Calculated properties

Calculations on lithium gallium selenide (space group P-4m2) with DFT (PBEsol) (remark: without LO-TO splitting) yield a highest-frequency Γ mode without LO–TO splitting of 379 cm⁻¹.
Calculations on Sn3S2Se4 (space group Cm) with r²SCAN+D3(BJ) (remark: without LO-TO splitting) yield a highest-frequency Γ mode without LO–TO splitting of 308 cm⁻¹.
With DFT (PBEsol), we obtain for Hg3Cd2S3Se2 (space group Imm2) ((001)-plane biaxial strain: +1.2%) (remark: without LO-TO splitting) a highest-frequency Γ mode without LO–TO splitting of 259 cm⁻¹.
With DFT (r2SCAN), we obtain for the Ir-Cu-Al compound Ir2CuAl (space group Fm-3m) (remark: without LO-TO splitting) a highest-frequency Γ mode without LO–TO splitting of 325 cm⁻¹.